ZnBaGe3 (I4mm), (101) surface / r2SCAN meta-GGA / surface energy 0.63 J m⁻²
Ca3As2O6 (R-3), (11-23) surface / r2SCAN meta-GGA / surface energy 0.52 J m⁻²
strontium hafnate (Pnma) / a learned potential, quasi-harmonic to first order, on a structure that the potential relaxed and DFT didn't / orientationally averaged coefficient of linear thermal expansion α at room temperature from a machine-learned interatomic potential 7.4 ×10⁻⁶ K⁻¹ / linear thermal expansivity α averaged over 300–1000 K with a machine-learned force field 8.4 ×10⁻⁶ K⁻¹ / mean Grüneisen constant at room temperature using a machine-learned force field 1.49 / constant-volume temperature derivative of pressure at room temperature from a machine-learned force field 3.71 MPa/K / linear thermal expansion coefficient along the a axis at room temperature from a machine-learning potential 1.7 ×10⁻⁶ K⁻¹ / α_b (300 K, MLIP) 9.4 ×10⁻⁶ K⁻¹ [measured: linear thermal expansion coefficient = 11.3 10⁻⁶/K (orthorhombic perovskite, ceramic, 300 to 1100 K, average linear, high-temperature X-ray diffraction), linear thermal expansion coefficient = 11.3 10⁻⁶/K (perovskite, polycrystal, 300 to 1200 K)]
Mn2SrO3 (Cmc21) / r2SCAN+U / G 21 GPa / elastic modulus 58 GPa